DFT results

zinc-blende GaBi in F-43m | DFT (LDA) | density of states within about 0.2 eV of the Fermi level: 0.101 states/eV per atom | shear modulus (Hill average): 22.76 GPa | Young's modulus (Hill average): 58.56 GPa | elastic constant C11: 66.00 GPa | elastic constant C12: 35.62 GPa | elastic constant C44: 29.85 GPa